Computed values

When one Cl2 molecule in GeSe2 (amorphous) (most favorable site in one cell, center to nearest glass atom 3.14 Å before insertion, shortest contact after insertion 2.93 Å for Cl–Se) is calculated with rev-vdW-DF2 on r2SCAN+rVV10 geometries (remark: not checked against measurements; a learned potential made the glass; for the intact gas, which may also react with the glass), the incorporation energy relative to the isolated gas species (negative if bound) is -0.78 eV. We ran DFT-r2SCAN on the Li_Mo defect in Mo3Si in Pm-3n (chemical potentials bounded by the elemental phases or spontaneous vacancy formation, competing compounds not considered) (remark: not checked against measurements) and found that its dissolution energy of Li from bulk Li (Mo-rich) is 1.21 eV and its dissolution energy of Li from bulk Li (Si-rich) is 0.77 eV.